Computed values

crystal & symmetry & system & method & calculated bandgap energy [eV] \\
\hline
SrPtZn & Pnma & (0 1 0) facet, 6.7 Å thin film & HSE03+SOC & 0.00 \\
Mg3Y3AuCu2 & P-62m & - & r2SCAN+SOC & 0.00 \\
Mn2Al2SiGe & Imma & - & optPBE-vdW & 0.00 \\
La2AuZnSi2 & P-6m2 & (11-20) facet, 6.4 Å thin film & HSE06 & 0.00 \\
SrAuSn & P-6m2 & - & r²SCAN & 0.00 \\
La2WO6 & Pmn21 & (0 1 0) facet, 8.8 Å thin film & HISS+SOC & 5.35 \\
ZrTaSnSe6 & Cm & sheet, 2 layers & rVV10 & 0.00 \\
Cs2OsCl5Br & I4mm & (100) surface, 3.6 Å film & HSE12s & 1.97 \\
CsSrBiBr6 & P312 & (11-20) facet, 11.5 Å thin film & HISS & 4.08 \\
V11Cr & Cmmm & - & HSEsol & 0.00 \\
PtAg2Cu3 & Pmmm & - & rMS-RPBEl & 0.00 \\
Pd2AuZn & - & (110) thin film, thickness ≈ 9 Å & HSE06 & 0.00 \\
Pd4Te & P-421c & - & HISS & 0.00 \\
Al4Te3S3 & Cm & - & PBE0 & 3.88 \\
CaMg2P2O8 & P-3 & - & HSE06 & 6.80 \\
IrSF & P3m1 & two-dimensional crystal, number of layers: 4 & HSE06+D3(BJ) & 0.53 \\